Ca2IrPtSn4 [Amm2] was studied in DFT (r2SCAN), where its average net Bader charge per Ca atom equals 1.39 e, its average net Bader charge per Ir atom equals -1.55 e, its average net Bader charge per Pt atom equals -1.54 e and its average net Bader charge per Sn atom equals 0.08 e. Within DFT (r2SCAN), La4IrGa12 [Im-3m] is found to have an average net Bader charge per La atom of 1.30 e, an average net Bader charge per Ir atom of -1.23 e and an average net Bader charge per Ga atom of -0.33 e. SnPd2Y2 [P4/mbm] was studied in DFT (r2SCAN), where its average net Bader charge per Y atom equals 1.70 e, its average net Bader charge per Pd atom equals -1.35 e and its average net Bader charge per Sn atom equals -0.71 e. BiLa6Sb2As3 [C2/m] was studied in r2SCAN+rVV10, where its average net Bader charge per La atom equals 1.63 e, its average net Bader charge per Bi atom equals -1.49 e, its average net Bader charge per Sb atom equals -1.58 e and its average net Bader charge per As atom equals -1.70 e. Within r2SCAN+rVV10, Eu2IBr3 [P6_3mc] is found to have an average net Bader charge per Eu atom of 1.52 e, an average net Bader charge per I atom of -0.72 e and an average net Bader charge per Br atom of -0.77 e. Within DFT (r2SCAN), SnZr4C2S [P-6m2] is found to have an average net Bader charge per Zr atom of 1.71 e, an average net Bader charge per Sn atom of -1.00 e, an average net Bader charge per C atom of -2.21 e and an average net Bader charge per S atom of -1.41 e. Within DFT (r2SCAN), CoCr3B3 [Cmcm] is found to have an average net Bader charge per Cr atom of 0.89 e, an average net Bader charge per Co atom of -0.38 e and an average net Bader charge per B atom of -0.77 e. Within r2SCAN+rVV10, NpTl3Li2Se6 [C2/m] is found to have an average net Bader charge per Li atom of 0.90 e, an average net Bader charge per Tl atom of 0.61 e, an average net Bader charge per Np atom of 1.81 e and an average net Bader charge per Se atom of -0.91 e. Within r2SCAN+rVV10, BPS4 [P222] is found to have an average net Bader charge per B atom of 1.64 e, an average net Bader charge per P atom of 1.58 e and an average net Bader charge per S atom of -0.80 e. Within DFT (r2SCAN), Bi3Pd4 [I4/mmm] is found to have an average net Bader charge per Pd atom of -0.33 e and an average net Bader charge per Bi atom of 0.44 e. AcRbSiTe4 [P2_1/m] was studied in r2SCAN+rVV10, where its average net Bader charge per Rb atom equals 0.82 e, its average net Bader charge per Ac atom equals 1.93 e, its average net Bader charge per Si atom equals 0.95 e and its average net Bader charge per Te atom equals -0.92 e. Within r2SCAN+U, Pd2NiRb2O6 [C2/m] is found to have an average net Bader charge per Rb atom of 0.86 e, an average net Bader charge per Ni atom of 1.30 e, an average net Bader charge per Pd atom of 1.44 e and an average net Bader charge per O atom of -0.98 e.